Calculated properties

Crystal & Space group & System & Theory & Remark & Result & experiment \\
\hline
a free-standing (001) film of 6 cation layers cut from antipolar orthorhombic (Pbca) Hf0.5Zr0.5O2 & - & indexed on a 10.0 × 5.2 × 5.1 Å cell, Hf and Zr in alternate planes, in-plane lattice relaxed, with areas as cut, bare & r2SCAN+rVV10 & not checked against measurements & mean bond length of O bound to 2 cations (at the surface) 2.00 Å; mean Bader charge of O bound to 2 cations (at the surface) -1.26 e; mean bond length of O bound to 3 cations (at the surface) 2.12 Å; mean Bader charge of O bound to 3 cations (at the surface) -1.32 e; mean bond length of O bound to 4 cations (at the surface) 2.23 Å; mean Bader charge of O bound to 4 cations (at the surface) -1.36 e & - \\
C/Rh(100) (fcc) with one C adatom per cell & - & 116 Å² surface cell & r2SCAN + Boltzmann transport & this method missed its lab check & diffuseness 1 - p of electron scattering (share of drift momentum lost, 0 if specular) 0.541; added resistivity times thickness per surface of a thick film 3.60 μΩ cm nm; diffuse-scattering cross-section per defect 15.2 Å²; rise in resistivity times thickness over the clean surface's, scaled to one defect per nm² 1.01 μΩ cm nm & - \\
free pair of neutral magnesium and platinum atoms & - & lowest electronic state found, relative to the separate atoms & scalar-relativistic r2SCAN & not checked against measurements & interaction energy (0.6 Å apart) 761.2 eV; interaction energy (0.7 Å apart) 448.7 eV; interaction energy (0.8 Å apart) 275.3 eV & - \\
reaction Ru(C2H5)Cp(CO)* → Ru(C2H5)(Cp)* + CO* on Ru(10-11) & - & - & harmonic transition-state theory on optB88-vdW//rev-vdW-DF2 & the same calculation in rev-vdW-DF2 missed its lab check on barriers; a bond is so stretched that an adsorbate may be little more than its pieces; the barrier may be far too high, as the path may not begin at the reactant's lowest pose; the path may not begin at the reactant's pose & log10 of the forward rate constant in s⁻¹ (200 °C) 4.5; log10 of the forward rate constant in s⁻¹ (300 °C) 5.9; log10 of the forward rate constant in s⁻¹ (400 °C) 6.8 & - \\
free pair of neutral lithium and strontium atoms & - & lowest electronic state found, classical scattering by the repulsive part of the potential, by centre-of-mass energy & scalar-relativistic Hartree-Fock & not checked against measurements & momentum-transfer cross section (at 100 eV) 2.20 Å²; momentum-transfer cross section (at 300 eV) 1.05 Å²; momentum-transfer cross section (at 1000 eV) 0.423 Å²; momentum-transfer cross section (at 3000 eV) 0.152 Å² & - \\
gaseous MoCl4(PMe3)2 & - & name: tetrachlorobis(trimethylphosphine)molybdenum & ωB97X-D3(BJ) & - & Hirshfeld spin population on each trimethylphosphine ligand 0.05 & - \\
ZnP2 & P41212 & - & RPBE//rev-vdW-DF2 & not checked against measurements & harmonic enthalpy of formation at 298 K (from solid Zn and black phosphorus) -0.296 eV/atom & - \\
C dangling bond (backed by three Si, a C adatom over a second-layer C) near the interface of nitrided SiO2 on the polar faces of 4H-SiC & - & 0.5 Å into the amorphous SiO2 from interface 1, the Si face, (0001), of 4H-SiC against nitrided SiO2, total charge +1, reaction: C-H + H on an anion → bare C + H2 & r2SCAN & one path at one site in one model; the bonds that change differ from those named; an end point may not be fully relaxed; the path dips below its start; the reactants have a lower arrangement; the same calculation in HSE06 missed its lab check & energy of the initial state relative to the neutral dangling bond alone, H2 in the gas and a hole at the valence edge of 4H-SiC -2.18 eV & - \\
SiO₂(101) (α-cristobalite, 4.9 single silanols/nm²) & - & reaction O-AlMe2* + NH2 → O-AlMe(CH2)* + NH3 (hydrogen abstraction by a radical; following O-H* + AlMe3 → O-AlMe2* + CH4; the grafted Al is bonded to one O and one OH of the surface), 1.63 nm² cell & transition-state theory on HSE06-D3(BJ)//r2SCAN+rVV10 & not checked against measurements; depends by tenths of an eV on whether the radical is hydrogen-bonded; depends on whether the radical takes a hydrogen bond & log10 of the rate constant of crossing the barrier in s⁻¹ (from the adsorbed state, 300 °C) 10.9; log10 of the rate constant of crossing the barrier in s⁻¹ (from the adsorbed state, 400 °C) 11.0 & - \\
gaseous WCl5(OiPr)⁺ & - & doublet, cation of: pentachloro(isopropoxo)tungsten & ωB97X-D3(BJ) & the ion is at best metastable & shortest W-Cl distance (center to ligand) 2.207 Å; longest W-Cl distance (center to ligand) 2.451 Å; W-O distance 1.748 Å; smallest Cl-W-Cl angle 63 degrees; largest Cl-W-Cl angle 168 degrees; smallest Cl-W-O angle 94 degrees & - \\
MoP & P6̄m2 & freestanding (0001) thin film (t = 0.8 nm), 5 atomic layers, both faces Mo-terminated, 300 K, current along [11-20] & r2SCAN & not checked against measurements; magnetic here, unlike the bulk, perhaps spuriously; functionals differ widely on its moments & ballistic conductance per width 7.11 G₀/nm; ballistic conductance per cross-sectional area 0.693 ×10¹⁵ S/m²; ratio to the bulk's ballistic conductance per area 1.16; ratio to the bulk's conductivity (at the same constant relaxation time) 0.734; share of the ballistic conductance in the majority spin channel 42 % & - \\
amorphous In-Ga-Zn-O (In:Ga:Zn = 5:1:6) & - & In atom (neighbours O at 2.03, 2.09, 2.10, 2.16 and 2.37 Å; nearest metal In at 3.09 Å; 2.66 Å from the defect) at interstitial H (charge +1; as a hydroxyl; nearest metals In at 2.6 Å, In at 2.6 Å, In at 2.7 Å, In at 2.8 Å and Zn at 3.5 Å) & r2SCAN ΔSCF & not checked against measurements; a learned potential made the glass; includes a lasting rearrangement of the glass; without the cell's charged background, about 0.2 eV higher per unit of positive charge & core-level In 3d binding-energy shift (relative to its element's mean in the defect-free film) 0.26 eV & - \\
(111) face of bare copper & - & ordered monolayer of the thiol C12H23F3S (R-SH → RS* + ½ H2, R = 12,12,12-trifluorododecyl), 4.55 molecules per nm², 1 per cell & r2SCAN+rVV10 on rev-vdW-DF2 geometries & not checked against measurements; without the metal adatoms that real thiolates bind & reaction energy per molecule (from the uncoated surface and the gas, negative if favourable) -2.36 eV & - \\
free pair of neutral germanium and ruthenium atoms & - & lowest electronic state found & scalar-relativistic r2SCAN & - & energy of the next electron configuration found above the lowest (0.9 Å apart) 0.39 eV; energy of the next electron configuration found above the lowest (1 Å apart) 0.29 eV; energy of the next electron configuration found above the lowest (1.1 Å apart) 0.63 eV; energy of the next electron configuration found above the lowest (1.2 Å apart) 0.40 eV; energy of the next electron configuration found above the lowest (1.3 Å apart) 0.74 eV; energy of the next electron configuration found above the lowest (1.4 Å apart) 0.50 eV & - \\
reaction CH₃NH* → CH₃* + NH* on Al-terminated γ-TiAl(110) & - & - & harmonic transition-state theory on r2SCAN+rVV10//rev-vdW-DF2 & the same calculation in rev-vdW-DF2 missed its lab check on barriers; the slab's lower magnetic state isn't used & log10 of the forward rate constant in s⁻¹ (200 °C) -4.5; log10 of the forward rate constant in s⁻¹ (300 °C) -1.3; log10 of the forward rate constant in s⁻¹ (400 °C) 1.0; log10 of the backward rate constant in s⁻¹ (300 °C, per site at unit coverages) -7.6 & - \\
wet-etch step in which HF₂⁻(aq) breaks the Si-Si bond of SiH(GeH₃)₂-SiH₃ (cluster model of SiGe) & - & 3 further explicit waters, etchant at 1 mol/L, associative path & ωB97M-V/SMD//B3LYP-D4 & this method missed its lab check & electronic energy of the reactant complex relative to the separated reactants -25.1 kJ/mol; electronic energy of the first transition state relative to the separated reactants (Si-F forms and 2 H transfers) 16.0 kJ/mol; electronic energy of the first intermediate relative to the separated reactants (adduct) 1.0 kJ/mol; electronic energy of the second intermediate relative to the separated reactants (with the bond broken and a new group on the center) 54.3 kJ/mol; electronic energy of the third transition state relative to the separated reactants (2 H transfers) 67.9 kJ/mol; electronic energy of the product complex relative to the separated reactants -108.7 kJ/mol & - \\
gas-phase ion-pair formation e⁻ + GeCl2(OMe2) → GeCl2⁻ + Me2O⁺ + e⁻ & - & - & B2GP-PLYP-D3(BJ)//ωB97X-D3(BJ) & not checked against measurements & thermochemical threshold energy at 0 K 9.12 eV & - \\
hexagonal GaN & - & zinc atom occupying a gallium lattice site (ZnGa), net spin 1 μB at charge 0 and 0 μB at charge -1 & r2SCAN & depends on the cell's size; this method missed its lab check & transition level above valence band (0/-1) 0.20 eV; transition level below conduction band (0/-1) 2.17 eV & GaN (P63mc): defect level above the valence band = 1.72 eV (for Zn, acceptor, one of four Zn-related levels); GaN (wurtzite, P63mc): defect level above the valence band = 340 meV, or 0.34 eV (for Zn, acceptor) \\
the aqueous cleavage of the Mo-O bond of MoO2(OH)-OMoO2OH (a cluster model of MoO3) by water (helped by NH3) & - & 3 further explicit waters, etchant at 1 mol/L, hydrolysis & LC-ωPBE-D3(BJ)/SMD//B3LYP-D4 & this method missed its lab check; the change with temperature is unreliable; the metal has fewer neighbors than in many solids, so may react far more easily than its film; the metal may hold too few waters; ωB97M-V's barriers on metals are below measured ones; forms with a further bridge, which can be much lower, were left out & log10 of the Eyring rate per bond in s⁻¹ (80 °C, 1 mol/L of etchant) 7.5 & - \\
bare TiN(100) & - & C atom (bonded to 2 O and C) of intact adsorbed EtCOOH, coverage 0.86 per nm² & RPBE ΔSCF on r2SCAN+rVV10 geometries & its lab check passed, but had no case like this; at best metastable, as a reacted form is lower & core-level C 1s binding energy (from the Fermi level, calibrated to one measured line) 287.46 eV & - \\
OsAl & Pm3̄m & F bound to the Os vacancy, F next to 2 Al, including the vacancy's formation, F taken from HF with release of H2, removed Os referred to the pure element & RPBE on rescaled r2SCAN geometries & not checked against measurements & solution energy (without zero-point energy) 2.43 eV; solution energy (with zero-point energy from r2SCAN) 2.36 eV & - \\
amorphous In-Ga-Zn-O (In:Ga:Zn = 2:1:1) & - & O atom (bonded to 2 In and 1 Ga; 3.20 Å from the defect) at interstitial H (charge +1; as a hydroxyl; nearest metals In at 2.6 Å, Ga at 2.6 Å, In at 2.6 Å, Ga at 2.6 Å and In at 2.9 Å) & LAK on r2SCAN geometries & such values missed their lab check; a learned potential made the glass; includes a lasting rearrangement of the glass & quadrupole coupling C_Q of ¹⁷O 5.06 MHz & - \\
RuSi(210) & Pm3̄m & outer planes as cut: Ru/Si/Ru/Si at depths of 0.0/0.7/1.3/2.0 Å & optB88-vdW//rev-vdW-DF2 & not checked against measurements & work function 4.57 eV & - \\
RuH(CO)₃⁻ formation by gas-phase elimination of atomic H from RuH₂(CO)₃⁻ & - & - & ωB97M-V//ωB97X-D3(BJ) & not checked against measurements & dissociation energy at 0 K 2.47 eV & - \\